Computed values

The (Zr_Al–C_N) defect complex in aluminum nitride (charge +1, spin 1/2, about C3v symmetry, nucleus: Al with 4 N at 1.88 to 1.96 Å, 7.04 Å from the atom with the most spin) was studied in r2SCAN on HSE06 geometries, where its quadrupole coupling constant C_Q(²⁷Al) equals 5.31 MHz and its integrated spin magnetization in the atom's Voronoi volume equals 0.002 electrons.